Computed values

crystal; case; method; remark; result
5-layer stack of WS2 in AbA CaC BcB CaC AbA stacking; stacking listed bottom to top, anions in uppercase; r2SCAN+rVV10; not checked against measurements; "CBM energy at 0.53 of the distance from Γ to K, referenced to the top-surface vacuum level -4.128 eV; fraction of the CBM state localized on layer 1 from the bottom 6 %; fraction of the CBM state localized on layer 2 from the bottom 23 %; fraction of the CBM state localized on layer 3 from the bottom 43 %; fraction of the CBM state localized on layer 4 from the bottom 23 %; fraction of the CBM state localized on layer 5 from the bottom 6 %"
5L MoS2 (AbA/BaB/AbA/BaB/AbA stacking); stacking listed bottom to top, anions in uppercase; r2SCAN+rVV10; not checked against measurements; "CBM energy at 0.53 of the distance from Γ to K, referenced to the top-surface vacuum level -4.429 eV; fraction of the CBM state localized on layer 1 from the bottom 8 %; fraction of the CBM state localized on layer 2 from the bottom 25 %; fraction of the CBM state localized on layer 3 from the bottom 34 %; fraction of the CBM state localized on layer 4 from the bottom 25 %; fraction of the CBM state localized on layer 5 from the bottom 8 %"
5-layer stack of BN in Ab Ca Bc Ca Ac stacking; stacking listed bottom to top, anions in uppercase; HSE06 on r2SCAN+rVV10 geometries; not checked against measurements; "CBM at M vs. vacuum (top surface) -1.004 eV; fraction of the CBM state localized on layer 1 from the bottom 15 %; fraction of the CBM state localized on layer 2 from the bottom 20 %; fraction of the CBM state localized on layer 3 from the bottom 24 %; fraction of the CBM state localized on layer 4 from the bottom 26 %; fraction of the CBM state localized on layer 5 from the bottom 15 %"
5-layer WSe2 slab with the stacking sequence AbA-CaC-AcA-CbC-BcB; stacking listed bottom to top, anions in uppercase; r2SCAN+rVV10; not checked against measurements; "CBM energy at 0.53 of the distance from Γ to K, referenced to the top-surface vacuum level -3.866 eV; fraction of the CBM state localized on layer 1 from the bottom 8 %; fraction of the CBM state localized on layer 2 from the bottom 31 %; fraction of the CBM state localized on layer 3 from the bottom 37 %; fraction of the CBM state localized on layer 4 from the bottom 18 %; fraction of the CBM state localized on layer 5 from the bottom 6 %"
5-layer stack of H-MoTe2 in AbA BcB CaC AbA BcB stacking; stacking listed bottom to top, anions in uppercase; HSE06 on r2SCAN+rVV10 geometries; not checked against measurements; "CBM energy at 0.60 of the distance from Γ to K, referenced to the top-surface vacuum level -3.930 eV; fraction of the CBM state localized on layer 1 from the bottom 28 %; fraction of the CBM state localized on layer 2 from the bottom 40 %; fraction of the CBM state localized on layer 3 from the bottom 23 %; fraction of the CBM state localized on layer 4 from the bottom 7 %; fraction of the CBM state localized on layer 5 from the bottom 1 %"